NbV5 (Cmmm) by MACE-MPA-0 (machine-learned potential) -> compression modulus 164 GPa
V3Ru2 (C2/m) by DFT-PBEsol -> compression modulus 263 GPa
ScTaMoIr (F-43m) by PET-OMat-S (machine-learned potential) -> compression modulus 196 GPa
Hf2Al2C3 (C2/m) by MACE-MPA-0 (machine-learned potential) -> compression modulus 179 GPa
Pt5Cu7 (Cmmm), on the lattice of Ni5Cu7 by SevenNet-l3i5 (machine-learned potential) -> compression modulus 404 GPa
IrPd7 (Fm-3m) by DFT-PBEsol -> compression modulus 227 GPa
AuPb (P63/mmc), on the lattice of AuSn by DFT-PBEsol -> compression modulus 120 GPa
V3Pb (Cmcm) by PET-OMAD-S (machine-learned potential) -> compression modulus 124 GPa
HfRh4Zn2Si (P4/mmm) by DFT-HSE06 -> compression modulus 215 GPa
Al5SeS4 (Immm) by DFT-r2SCAN -> compression modulus 69 GPa
MgZrPdAg (F-43m) by DFT-r2SCAN -> compression modulus 116 GPa
RhPdP (P4/nmm) by SevenNet-l3i5 (machine-learned potential) -> compression modulus 188 GPa
HfTi4N (C2/c) by PET-MAD-S 1.6 (machine-learned potential) -> compression modulus 127 GPa
SrLu2HfO6 (R-3) by DFT-r2SCAN -> compression modulus 126 GPa
Co5Si (P-62m) by PET-OMat-S (machine-learned potential) -> compression modulus 188 GPa
CdAg3 (Pm-3m) by DFT-r2SCAN -> compression modulus 96 GPa
AuAlSiSe4 (I-4) by HISS -> compression modulus 44 GPa
HgCd3SeTe3 (Cm) by DFT-PBEsol -> compression modulus 43 GPa
NiPd3 (Cmmm), at the lattice parameters of PtPd3 by DFT-r2SCAN -> compression modulus 130 GPa
TaNb2Mn3 (I4/mmm), I4/mmm order with 67% unlike pairs by MACE-MPA-0 (machine-learned potential) -> compression modulus 254 GPa
Sr3Sc4O9 (R3) by rigid-ion Morse (force field) (remark: doubtful) -> compression modulus 132 GPa
Sr2Au2AsSb (P-6m2) by MACE-MPA-0 (machine-learned potential) -> compression modulus 49 GPa
LiNbS3 (R-3) by DFT-PBEsol -> compression modulus 41 GPa
Sr2Pd4ZnGe3 (P-4m2) by DFT-PBEsol -> compression modulus 95 GPa